DFT results

We ran BEEF-vdW on AuCaSb (P6<sub>3</sub>mc) and found that its E<sub>form</sub> is -0.78 eV per atom. When Cu<sub>3</sub>Ru<sub>3</sub>W<sub>2</sub> (Amm2) is calculated with HSE06, the E<sub>form</sub> is 0.19 eV per atom. We ran HSE06 on KCdYF6 (P312) and found that its E<sub>form</sub> is -3.31 eV per atom. We ran LDA on Hf<sub>2</sub>MnRh (P4/mmm) and found that its E<sub>form</sub> is -0.66 eV per atom. When GaPtTa (F-43m) is calculated with r²SCAN, the E<sub>form</sub> is -0.69 eV per atom. We ran LDA on CaS2 (I4/mcm) and found that its E<sub>form</sub> is -1.70 eV per atom. When Sc2SiSe (R-3m) is calculated with AM05, the E<sub>form</sub> is -1.18 eV per atom. When AsCLa<sub>3</sub> (Pm-3m) is calculated with PBEsol, the E<sub>form</sub> is -0.48 eV per atom. We ran revTPSS on Re<sub>3</sub>S<sub>5</sub>Te (Cm) (remark: doubtful: it includes the strain energy of another functional's geometry) and found that its E<sub>form</sub> is -0.22 eV per atom. When CdHgS<sub>4</sub>Zn<sub>2</sub> (I-42m) is calculated with PET-OMat-S (machine-learned potential), the E<sub>form</sub> is -0.58 eV per atom. We ran AM05 on BaNi<sub>3</sub>Zn<sub>2</sub> (P6/mmm) and found that its E<sub>form</sub> is -0.09 eV per atom. When Al<sub>6</sub>AsN<sub>5</sub> (P31m) is calculated with LAK (remark: doubtful: it includes the strain energy of another functional's geometry), the E<sub>form</sub> is -1.24 eV per atom. When Ba2BiSbO2Te3 (Cm) is calculated with r2SCAN+D3(BJ) (remark: doubtful: it includes the strain energy of another functional's geometry), the E<sub>form</sub> is -1.56 eV per atom. When CNTa<sub>2</sub>Zr<sub>2</sub> (P3m1) is calculated with r²SCAN, the E<sub>form</sub> is -0.93 eV per atom. When Al7P6Sb (R3m) is calculated with SevenNet-l3i5 (machine-learned potential), the E<sub>form</sub> is -0.54 eV per atom. When HgMg<sub>6</sub>S<sub>6</sub>Se (R3m) is calculated with r2SCAN+rVV10, the E<sub>form</sub> is -1.46 eV per atom.